{"compound": "HfSnPtS6", "space_group": "P312", "method": "EV93", "remark": "doubtful", "average electron effective mass [m0]": 1.21}
{"compound": "monoclinic Au4In4Te7Se", "space_group": "Cm", "method": "r2SCAN", "average electron effective mass [m0]": 0.29}
{"compound": "monoclinic Cu2C2N2SeS", "space_group": "Pm", "method": "r²SCAN+SOC", "average electron effective mass [m0]": 0.50}
{"compound": "monoclinic In6TeS2Se3", "space_group": "Cm", "system": "2D sheet, 1L", "method": "HISS", "average electron effective mass [m0]": 0.22}
{"compound": "tetragonal Hf2TiO6", "space_group": "P4_2/mnm", "method": "r²SCAN+D3(BJ)", "remark": "doubtful", "average electron effective mass [m0]": 1.82}
{"compound": "trigonal ScIn2N3", "space_group": "P-3m1", "method": "SCAN+rVV10", "average electron effective mass [m0]": 0.17}
{"compound": "monoclinic ZrTeS4", "space_group": "P2/m", "system": "2D sheet, 3 monolayers", "method": "r²SCAN+D3(BJ)", "remark": "doubtful", "average electron effective mass [m0]": 0.41}
{"compound": "tetragonal CsMgP", "space_group": "P4/nmm", "method": "r2SCAN", "average electron effective mass [m0]": 0.46}
{"compound": "Ca2MgS3", "space_group": "Immm", "method": "PBEsol", "remark": "doubtful", "average electron effective mass [m0]": 0.42}
{"compound": "orthorhombic Cs3RbBr4F4", "space_group": "Amm2", "method": "mBEEF", "average electron effective mass [m0]": 1.82}
{"compound": "monoclinic TeSe2", "space_group": "C2/m", "system": "2D sheet, 1L", "method": "HSE06+D3", "average electron effective mass [m0]": 0.28}
{"compound": "rhombohedral Rb3K2CuAsP", "space_group": "R3m", "method": "PBEsol", "average electron effective mass [m0]": 0.21}